Formula; Symmetry; Functional; Averaged LO-phonon energy ELO [meV]
BaAu2O2; I41/amd; r2SCAN meta-GGA; 20
KScO2; R-3m; r2SCAN meta-GGA; 71
Ba4PdP2; I-42d; r2SCAN+rVV10 and r2SCAN; 23
RuP3; P-1; r2SCAN meta-GGA; 44
ilmenite-type TlSbO3; R-3; r2SCAN+rVV10 and r2SCAN; 41
HfPN3; C2/c; r2SCAN meta-GGA; 77
HfZr2S6; C2/m; r2SCAN+rVV10 and r2SCAN; 38
Ag2ZnSiS4; Pmn21; r2SCAN meta-GGA; 36